With PBEsol+SOC, we obtain for the (111) face of Hf2Co6B (Fm-3m) (4.3-Å-thick slab) (remark: doubtful: it includes the strain energy of another functional's geometry) a surface energy γ of 2.76 J m-2. With r2SCAN+SOC, we obtain for the (101) face of Mg2Sc2Ir4B (I4/mmm) (18.7-Å-thick slab) (remark: doubtful: it includes the strain energy of another functional's geometry) a surface energy γ of 1.63 J m-2. With DFT-LDA, we obtain for the (010) face of GaAl4PAs4 (Cm) (8.0-Å-thick slab) (remark: doubtful: it includes the strain energy of another functional's geometry) a surface energy γ of 0.91 J m-2. Calculations on the (010) face of NbCoGe (Pnma) (7.4-Å-thick slab) with PET-OMat-S (machine-learned potential) yield a surface energy γ of 2.29 J m-2. With DFT-LDA, we obtain for the (100) surface of TaRhCoZn (I-4m2) (4.0 Å film) (remark: doubtful: it includes the strain energy of another functional's geometry) a surface energy γ of 2.87 J m-2. Calculations on the (110) face of Ti3MoGa2 (P4/mmm) (4.5-Å-thick slab) with HSE06 hybrid DFT (remark: doubtful: it includes the strain energy of another functional's geometry) yield a surface energy γ of 2.10 J m-2. Calculations on the (001) surface of Mg3PdAu (Cmcm) (9.4 Å film) with DFT-LDA (remark: doubtful: it includes the strain energy of another functional's geometry) yield a surface energy γ of 1.21 J m-2. With HSEsol, we obtain for the (11-20) face of AuInSb (P3m1) (6.1-Å-thick slab) (remark: doubtful: it includes the strain energy of another functional's geometry) a surface energy γ of 0.58 J m-2. With HSE06 hybrid DFT, we obtain for the (100) face of FrAuI2Cl (I4/mmm) (4.1-Å-thick slab) a surface energy γ of 0.10 J m-2. Calculations on the (110) surface of TiNi4 (I4/m) (7.9 Å film) with WC (remark: doubtful: it includes the strain energy of another functional's geometry) yield a surface energy γ of 2.91 J m-2. With DFT (PBEsol), we obtain for the (100) face of TlGaSe2 (I4/mcm) (11.9-Å-thick slab) a surface energy γ of 0.20 J m-2. With DFT-LDA, we obtain for the (11-20) face of Ba2H3I (P-3m1) (8.9-Å-thick slab) (remark: doubtful: it includes the strain energy of another functional's geometry) a surface energy γ of 0.51 J m-2. With DFT (PBEsol), we obtain for the (0001) face of TiGe2 (P6_222) (11.3-Å-thick slab) a surface energy γ of 1.71 J m-2. With r2SCAN+rVV10, we obtain for the (110) face of Ni3Cu7 (C2/m) (10.2-Å-thick slab) a surface energy γ of 2.45 J m-2. Calculations on the (100) surface of YFe4As2 (P42/mnm) (3.6 Å film) with HISS (remark: doubtful: it includes the strain energy of another functional's geometry) yield a surface energy γ of 1.31 J m-2. With DFT (PBEsol), we obtain for the (110) face of CaLaInGa (F-43m) (10.7-Å-thick slab) a surface energy γ of 0.78 J m-2. With HSE12s, we obtain for the (0001) face of Sc4Ir3 (R-3m) (21.9-Å-thick slab) (remark: doubtful: it includes the strain energy of another functional's geometry) a surface energy γ of 1.14 J m-2. Calculations on the (10-10) surface of Ti2AlN (P63/mmc) (5.1 Å film) with HSE06 hybrid DFT (remark: doubtful: it includes the strain energy of another functional's geometry) yield a surface energy γ of 2.52 J m-2. With DFT (PBEsol), we obtain for the (010) face of Sc5ZrRh6 (Cmmm) (20.2-Å-thick slab) a surface energy γ of 1.71 J m-2. With DFT (PBEsol), we obtain for the (110) surface of BaCuAs (I41md) (6.2 Å film) a surface energy γ of 0.61 J m-2. Calculations on the (110) face of Rh2Sn (Pnma) (6.7-Å-thick slab) with r2SCAN meta-GGA yield a surface energy γ of 1.70 J m-2. Calculations on the (10-10) surface of Zr3PtPd2Al3 (P-62m) (11.9 Å film) with HSE06 hybrid DFT (remark: doubtful: it includes the strain energy of another functional's geometry) yield a surface energy γ of 1.98 J m-2. Calculations on the (101) face of VIr2 (I4_1/amd) (7.4-Å-thick slab) with r2SCAN meta-GGA (remark: doubtful: it includes the strain energy of another functional's geometry) yield a surface energy γ of 3.30 J m-2. Calculations on the (100) face of CdZn2O3 (I-4m2) (5.0-Å-thick slab) with WC (remark: doubtful: it includes the strain energy of another functional's geometry) yield a surface energy γ of 1.20 J m-2.